First-principles data

lanthanum vanadate (LaVO$_4$) (#125) was studied in r²SCAN, where its formation energy from the elements equals -3.2 eV per atom. palladium silicide (Pd$_4$Si) (#43) was studied in r2SCAN+D3(BJ)-ATM, where its formation energy from the elements equals -0.4 eV per atom.